{"compound": "Si(100)-(2×1), with one Cl on each dimer atom, after 6.8 exchanges per nm² of Cl for F", "system": "one impact of a neutral 25 eV Ar atom, incident along the normal, on a line that passes 1.31 Å from Si 2.5 Å below the top and 0.63 Å from Si 3.8 Å below the top, slab at 0 K, depths below the host's highest atom, negative above it", "method": "r2SCAN molecular dynamics", "remark": "one trajectory, not a mean", "kinetic energy of the slab (at 1.2 fs) [eV]": 0.00, "kinetic energy of the slab (at 7.1 fs) [eV]": 0.00, "kinetic energy of the slab (at 13 fs) [eV]": 0.01, "kinetic energy of the slab (at 19 fs) [eV]": 0.10, "kinetic energy of the slab (at 25 fs) [eV]": 0.41, "kinetic energy of the slab (at 31.2 fs) [eV]": 0.75}
{"compound": "bare m-HfO2(-111) surface", "system": "one impact of a neutral 25 eV He atom, incident at 90° to the surface plane, undeflected path 0.80 Å from O and 1.59 Å from Hf, respectively 1.2 and 1.2 Å beneath the highest host atom, depth positive below that atom, target temperature 0 K", "method": "r2SCAN molecular dynamics", "remark": "the total energy wasn't well conserved; one trajectory, not a mean", "kinetic energy of the slab (at 0.4 fs) [eV]": 0.00, "kinetic energy of the slab (at 2.2 fs) [eV]": 0.00, "kinetic energy of the slab (at 4.1 fs) [eV]": 0.00, "kinetic energy of the slab (at 6 fs) [eV]": 0.01, "kinetic energy of the slab (at 8.1 fs) [eV]": 0.48, "kinetic energy of the slab (at 10.7 fs) [eV]": 2.75}